crystal & symmetry & system & theory & remark & result \\
\hline
AlB2-type MgB$_{2}$ & P6/mmm & Cu as a dilute alloying solute & DFT (r2SCAN) & it replaces Mg; with a chemical potential of -0.22 eV for the replaced atom & E$_{sol}$ relative to the pure solute element 1.35 eV \\
L12 TiPt$_{3}$ & Pm$\bar{3}$m & Hf as a dilute alloying solute & DFT (r2SCAN) & it replaces Ti; with a chemical potential of -3.2 eV for the replaced atom & E$_{sol}$ relative to the pure solute element -4.00 eV \\
orthorhombic PtSi & - & Y as a dilute alloying solute & DFT (r2SCAN) & it replaces Si; with a chemical potential of -0.44 eV for the replaced atom & E$_{sol}$ relative to the pure solute element -0.69 eV \\
hcp Hf & P6$_{3}$/mmc & Sn as a dilute alloying solute & DFT (r2SCAN) & it replaces Hf & E$_{sol}$ relative to the pure solute element -0.82 eV; solution energy at the solubility limit 0.34 eV; volume difference relative to the pure host -2.4 Å³ per solute atom \\
Ti$_{2}$In$_{5}$ & P4/mbm & Sb as a dilute alloying solute & DFT (r2SCAN) & it replaces In; with a chemical potential of -0.24 eV for the replaced atom & E$_{sol}$ relative to the pure solute element -0.22 eV \\
ZrBe$_{2}$ & P6/mmm & Mo as a dilute alloying solute & DFT (r2SCAN) & it replaces Zr; with a chemical potential of 0.0 eV for the replaced atom & E$_{sol}$ relative to the pure solute element 0.42 eV \\
SrCuBi & P6$_{3}$/mmc & Mn as a dilute alloying solute & r2SCAN+rVV10 & it replaces Cu; with a chemical potential of 0.0 eV for the replaced atom & E$_{sol}$ relative to the pure solute element 0.87 eV \\
CaLa$_{2}$Mg$_{3}$ & P4/mmm & Nb as a dilute alloying solute & DFT (r2SCAN) & it replaces Mg; with a chemical potential of -0.23 eV for the replaced atom & E$_{sol}$ relative to the pure solute element 1.18 eV \\
FeNi$_{8}$ & I4/mmm & Bi as a dilute alloying solute & DFT (r2SCAN) & it replaces Fe; with a chemical potential of -0.54 eV for the replaced atom & E$_{sol}$ relative to the pure solute element 1.91 eV \\
HfTe$_{3}$ & P2$_{1}$/m & In as a dilute alloying solute & r2SCAN+rVV10 & it replaces Hf; with a chemical potential of -2.89 eV for the replaced atom & E$_{sol}$ relative to the pure solute element 0.18 eV \\
antiperovskite Sc3InN & Pm-3m & dilute Si solute & DFT (r2SCAN) & it replaces In; with a chemical potential of -1.95 eV for the replaced atom & E$_{sol}$ relative to the pure solute element -1.74 eV \\
ZrAl3-type MnPd$_{3}$ & - & Co as a dilute alloying solute & DFT (r2SCAN) & it replaces Pd; with a chemical potential of -0.09 eV for the replaced atom & E$_{sol}$ relative to the pure solute element 0.17 eV \\
ZrSn$_{2}$ & Fddd & Pd as a dilute alloying solute & DFT (r2SCAN) & it replaces Sn; with a chemical potential of -0.11 eV for the replaced atom & E$_{sol}$ relative to the pure solute element 0.37 eV \\
eta2-CuAl & - & Bi as a dilute alloying solute & DFT (r2SCAN) & it replaces Al; with a chemical potential of -0.26 eV for the replaced atom & E$_{sol}$ relative to the pure solute element 1.85 eV \\
Ti$_{3}$NbN$_{4}$ & Pm$\bar{3}$m & Al as a dilute alloying solute & DFT (r2SCAN) & it replaces Nb; with a chemical potential of -1.65 eV for the replaced atom & E$_{sol}$ relative to the pure solute element -1.89 eV \\
SnGe3 & P-4m2 & dilute B solute on Ge's site & DFT (r2SCAN) & with a chemical potential of 0.0 eV for the replaced atom & E$_{sol}$ relative to the pure solute element 1.10 eV \\